Simulation summary

r2SCAN+rVV10 gives Ge2SeS (space group No. 26) a net moment of 0.00 μB per atom.

PBE0 gives BiAlB2O6 (space group No. 5) a net moment of 0.00 μB per atom.

r2SCAN+rVV10 predicts that In5CuS8 (space group No. 5) has a net moment of 0.00 μB per atom.

r2SCAN+rVV10 predicts that BiPb4Tl3 (space group No. 53) has a net moment of 0.00 μB per atom.

r2SCAN predicts that ScAsTe (space group No. 129) has a net moment of 0.00 μB per atom.

r2SCAN+rVV10 predicts that NiSc2Si (space group No. 38) has a net moment of 0.00 μB per atom.

HSE06 predicts that TiKIO6 (space group No. 149) has a net moment of 0.00 μB per atom.

r2SCAN predicts that Sn2Pr2O7 pyrochlore (remark: 4f moments left out) has a net moment of 0.00 μB per atom.

r2SCAN+U gives Mn12Cu5Li7O32 (space group No. 1) a net moment of 0.57 μB per atom.

r2SCAN predicts that InMn2Ti3 (space group No. 123) has a net moment of 0.00 μB per atom.

HSE06 predicts that Al2InP3 (space group No. 9) has a net moment of 0.00 μB per atom.

r2SCAN predicts that GaAg2BSe4 (space group No. 82) has a net moment of 0.00 μB per atom.

r2SCAN+rVV10 gives La5RhIn2 (space group Pbam) a net moment of 0.00 μB per atom.

r2SCAN+U predicts that Zr2Fe2Ca3SiO12 (space group No. 142) has a net moment of 0.00 μB per atom.

r2SCAN predicts that TbRbS2 (space group No. 166) (remark: 4f moments left out) has a net moment of 0.00 μB per atom.

r2SCAN gives Hf2CP (space group No. 194) a net moment of 0.00 μB per atom.

r2SCAN predicts that SrGe4O9 (space group No. 5) has a net moment of 0.00 μB per atom.

r2SCAN predicts that V2CeO5 (space group No. 55) has a net moment of 0.50 μB per atom.

r2SCAN predicts that TiIrSi (space group Pnma) has a net moment of 0.00 μB per atom.

r2SCAN gives Nd5GeSe4 (space group I4/m) (remark: 4f moments left out) a net moment of 0.00 μB per atom.

r2SCAN predicts that Ti6BN3 (space group P21/m) has a net moment of 0.00 μB per atom.

r2SCAN gives Nb4CaO10 (space group No. 1) a net moment of 0.00 μB per atom.

r2SCAN predicts that Sn7Ce3 (space group No. 65) has a net moment of 0.00 μB per atom.

HSE06 gives layered perovskite Ti2La2O7 (space group No. 4) a net moment of 0.00 μB per atom.

PBEsol predicts that HgCu4Nd (space group No. 216) (remark: 4f moments left out) has a net moment of 0.00 μB per atom.

r2SCAN gives BiRu2Dy5 (space group No. 140) (remark: 4f moments left out) a net moment of 0.00 μB per atom.

r2SCANh gives Ba(BrO3)2 (space group Fdd2) a net moment of 0.00 μB per atom.

r2SCAN predicts that Ho2O6S (space group No. 15) (remark: 4f moments left out) has a net moment of 0.00 μB per atom.

r2SCAN+rVV10 predicts that HgIn4Te3 (space group I4/mcm) has a net moment of 0.00 μB per atom.

r2SCAN gives Zn4Co (space group No. 198) a net moment of 0.00 μB per atom.

r2SCAN predicts that AuNa2P (space group No. 63) has a net moment of 0.00 μB per atom.

r2SCAN+rVV10 predicts that Sr2CeO4 (space group Pbam) has a net moment of 0.00 μB per atom.